Simulation summary

* transition state for gas-phase ligand exchange between TiF4 and TiCl4 to give TiClF3 and TiCl3F, singlet path, step 1 of 2: ωB97X-D3(BJ) magnitude of the imaginary frequency 25 cm-1, total Hirshfeld charge on the first reactant's atoms -0.08 e
* wurtzite GaN, F at the N position adjacent to Fe at the Ga position, charge +1, Cs symmetry, atom: the defect's F, with 3 Ga as neighbours: r2SCAN meta-GGA on-site force constant (stiffest axis, with all other atoms held) 6.11 eV/Å², on-site force constant (middle axis, with all other atoms held) 5.27 eV/Å², on-site force constant (softest axis, with all other atoms held) 3.64 eV/Å²
* V_C near the nitrided SiO2/4H-SiC interface on the polar faces, 3.8 Å into the 4H-SiC from interface 1, the Si face, (0001), of 4H-SiC against nitrided SiO2, at a site bonded to 4 Si: HSE06 hybrid DFT (remark: one site in one model; a metastable level; this method missed its lab check; includes rebonding) vertical level above valence band of 4H-SiC (charge 0 to -1) 3.23 eV, relaxation energy after the vertical transition (charge 0 to -1) 0.55 eV, vertical level above valence band of 4H-SiC (charge -1 to 0) 1.84 eV, relaxation energy after the vertical transition (charge -1 to 0) 0.83 eV, mass-weighted displacement ΔQ between the charge states (0/-1) 2.8 amu^½ Å
* clean (10-10)-oriented AlN surface, F atom (in F4Mo; bonded to Mo, and to Al of the surface; F-Mo 2.17 Å, F-surface Al 1.79 Å; one of 2 alike) of reacted MoF6 (split into F4Mo (on Al and N) and 2 × F (on Al)), coverage 1.08 per nm²: PBEsol ΔSCF on r2SCAN+rVV10 geometries (remark: its lab check passed, but had no case like this; other products may be lower; less sure, as electrons probably drifted into a level that the hole pulls down) core-level F 1s binding energy (from the vacuum level of the adsorbate-free surface, calibrated to one measured line) 690.66 eV
* In-Ga-Zn oxide (amorphous, 1:4:1 metal atomic ratio), nearest metal to an H on metal at interstitial H (charge -1): HSE06 ΔSCF on r2SCAN geometries (remark: not checked against measurements; a learned potential made the glass; without the cell's charged background, about 0.2 eV higher per unit of positive charge; some sites include a lasting rearrangement of the glass; most sites probably have a lower form) core-level Zn 2p binding-energy shift (relative to its element's mean in the defect-free film, lowest of 5 sites where that is Zn) -0.35 eV, core-level Zn 2p binding-energy shift (relative to its element's mean in the defect-free film, highest of 5 sites where that is Zn) 0.53 eV
* cubic Y2O3 [Ia-3], Ti on Y's site, on the Y site with 6 O neighbours at a mean 2.28 Å, net spin 1 μB at charge +2 and 0 μB at charge +1, in a metastable form at charge +1: HISS (remark: such values missed their lab check) effective phonon energy (charge +2, along the +2/+1 configuration coordinate) 31 meV, relaxation energy (charge +1, from the geometry of charge +2) 1.55 eV, Huang Rhys factor (charge +1, from the geometry of charge +2) 44, effective phonon energy (charge +1, along the +2/+1 configuration coordinate) 31 meV, emission width at 0 K (electron capture at charge +2) 0.52 eV
* amorphous oxide of Ga and Zn in the atomic ratio 1:5, O atom (bonded to 4 Zn; 3.99 Å from the defect) at interstitial H (charge +1; as a hydroxyl; nearest metals Zn at 2.5 Å, Zn at 2.5 Å, Ga at 2.7 Å, Zn at 2.9 Å and Zn at 3.3 Å): r2SCAN meta-GGA (remark: not checked against measurements; a learned potential made the glass; without the cell's charged background, about 0.2 eV higher per unit of positive charge; with the core hole its sign may differ) initial-state O 1s binding-energy shift (relative to its element's mean in the defect-free film) 0.42 eV, initial-state O 1s binding-energy shift (relative to the same atom without the defect) 0.09 eV
* (100)-oriented Si0.5Ge0.5 with a 2×1 surface whose dimer atoms each carry one H, etch step (*Ge)(*Si)(*SiH)GeH + H(g) → (*Si)(*SiH)GeH2 + *Ge• (H• breaking the Ge-Ge back bond), at a site with one Ge that starts bonded to H at 1.54, Si at 2.40, Si at 2.46 and Ge at 2.44 Å, whose 2.44 Å bond breaks, 1.22 nm² cell: r2SCAN+rVV10 (remark: not checked against measurements; one random arrangement of the alloy) reaction energy (from the separated reactants to the product) -0.96 eV
* reaction WBr5(g) + SiH2Cl2(g) → W(SiHCl2)Br4(g) + HBr(g): ωB97X-D3(BJ) H-Br distance (new bond in the second product) 1.42 Å, H-Br Mayer bond order (new bond in the second product) 0.99
* 5-atom Mn cluster on Ru(0001) covered by a full monolayer of H in fcc hollow sites, unreacted with the surface: DFT (PBEsol) (remark: the same calculation in r2SCAN+rVV10 missed its lab check; a larger cell may hold a lower, longer shape; rests on an intact structure that is metastable against reacting with the surface) energy of the heaped or upright form less the flat-lying form 0.43 eV
* (101) face of low-cristobalite SiO2 carrying 4.9 F atoms per nm², recoil ejection of Si from the surface, kick along the outward normal to the Si atom, which has 4 Si-O bonds to the surface and lies 2.44 Å below the highest atom, 1.63 nm² cell at 0 K, one trajectory after a recoil of 32.23 eV: r2SCAN molecular dynamics gain in potential energy (at 34.25 fs) 21.18 eV, gain in potential energy (at 42.48 fs) 22.97 eV, gain in potential energy (at 50.21 fs) 23.55 eV, gain in potential energy (at 60.47 fs) 23.68 eV, gain in potential energy (at 71.51 fs) 24.00 eV
* the reaction CH3OH* → CH3O* + H* on Ir(111) precovered with 7.8 Cl per nm², 1.03 nm² cell: rev-vdW-DF2 (remark: not checked against measurements; the layer rearranges into a higher form than its reference, and a lower one may exist; the search may have missed a lower arrangement of the layer) reaction energy (each species adsorbed separately) 1.01 eV